Computed values

## α-cristobalite SiO2(101) with 4.9 single silanols per nm², band of the O-H stretch of hydrogen-bonded OH bonded to Si (the higher in wavenumber of 2 such; one mode per cell) at the reacting site after the step O-HfCl3* + HCOOH → O-HfCl2(O2CH)* + HCl (earlier: HfCl4 binds at O-H and loses Cl as HCl), 1.6 nm² cell
PBEsol results
remark: not checked against measurements; another conformer than in r2SCAN+rVV10; the product may have lower forms; rough, from few k-points
I_IR per cell (in-plane, x + y): 450 km/mol